DFT results

When Si on Ge's site next to Y on Ge's site in α-quartz GeO2 (P3121) (charge 0, spin 1/2, about C1 symmetry, nucleus: O with 1 Ge at 1.70 Å and 1 Y at 2.08 Å, 2.87 Å from the atom with the most spin) is calculated with r2SCAN on HSE06 geometries (remark: a lower, rearranged state exists; in a test radical the isotropic part was over 25% off the all-electron value), the ¹⁷O A$_{iso}$ is -15.7 MHz and the anisotropic ¹⁷O hyperfine coupling constant b (A∥ = a + 2b) is -14.0 MHz. When a Si dangling bond (backed by two O and one Ge) near the interface of SiO2 on Ge(001) (1.1 Å into the amorphous SiO2 from interface 2, total charge 0, reaction: Si• + H2 → Si-H + H) is calculated with HISS (remark: one path at one site in one model; the dangling bond's spin starts on another atom; the bonds that change differ from those named; the released atom ends up bonded, not free; the same calculation in HSE06 missed its lab check), the initial-state energy, E$_{IS}$, with the lone neutral dangling bond and H$_{2}$ in the gas phase as the energy zero is -0.48 eV, the ΔE$_{TS}$ vs. DB⁰ + H$_{2}$(g) is 1.02 eV and the energy of the final state with respect to the neutral dangling bond plus free H$_{2}$ is -0.43 eV. We ran PBE0-D3(BJ)/SMD//B3LYP-D4 on cleavage of the Si–C bond in Si(OH)$_{2}$F-CH$_{3}$, a molecular model of low-k organosilicate glass, by aqueous HF + H$_{3}$O⁺ (microsolvated by 3 additional H2O, c(preassociated etchant) = 1 mol/L, competing associative path, not the lowest path found) (remark: this method missed its lab check) and found that its Δ‡G at 25 °C (greatest increase from the reactants or any preceding local minimum) is 153.5 kJ mol⁻¹. We ran r2SCAN ΔSCF on HSE06+D3(BJ) geometries on a Hf atom (bonded to 5 O at 1.95 to 2.24 Å and 1 F at 2.18 Å; bonded to the added F; 2.3 Å into the amorphous HfO2 from the interface) at an O vacancy with added F (charge +1; 1.0 Å into the amorphous HfO2 from the interface) in a stack of amorphous HfO2 on monolayer MoS2 (remark: atoms' shifts narrowly missed their lab check; one small model of the interface; the frozen core made Hf's shifts 21% too large in test molecules) and found that its Hf 4f binding energy shift relative to the average inside the defect-free amorphous HfO$_{2}$ is -0.19 eV. When the complex formed by copper at an interstitial site and a hafnium dopant on a silicon site in α-quartz SiO$_{2}$ (charge +2, spin 1/2, about C1 symmetry, nucleus: O with 2 Si at 1.65 to 1.66 Å and 1 Cu at 2.24 Å, 2.24 Å from the atom with the most spin) is calculated with r2SCAN on HSE06 geometries (remark: in a test radical the isotropic part was over 25% off the all-electron value), the ¹⁷O A$_{iso}$ is -21.8 MHz and the anisotropic ¹⁷O hyperfine coupling constant b (A∥ = a + 2b) is -7.58 MHz. When Si$_{3}$H$_{8}$ adsorbed on the Si-terminated (10$\bar{1}$2) face of NbSi$_{2}$ after preadsorption of 3.9 N(CH$_{3}$)$_{2}$ species per nm² (A = 1.53 nm²) is calculated with optB88-vdW//rev-vdW-DF2 (remark: the same calculation in rev-vdW-DF2 missed its lab check on clean surfaces; an adsorbed state may be short-lived; it may split as it lands), the surface binding energy of the adsorbate, E$_{b}$ (negative if bound) is -0.60 eV. We ran ωB97X-D3(BJ) on the gas-phase ligand exchange Ru(acac)3 + BH3 → RuH(acac)2 + BH2OC(CH3)(CHC(CH3)(O)) (acac: acetylacetonate) and found that its transition-state entropy at 298 K and 1 bar (relative to the separated reactants, doublet path, step 2 of 2) is -166.7 J/(mol K) and its zero-point contribution to the transition-state enthalpy (relative to the separated reactants, doublet path, step 2 of 2) is 17.2 kJ/mol. When the complex formed by a silicon dopant on a hafnium site and a silicon dopant on a hafnium site in HfO$_{2}$ (Pca2$_{1}$, orthorhombic) (charge -1, spin 1/2, about C1 symmetry, nucleus: O with 2 Si at 1.69 to 1.81 Å and 1 Hf at 2.53 Å, 1.69 Å from the atom with the most spin) is calculated with PBEsol on HSE06 geometries (remark: this charge is never the stable one; the electron may be partly the host's own; the sign means little, as η is near 1), the C$_{Q}$(¹⁷O) is -4.78 MHz.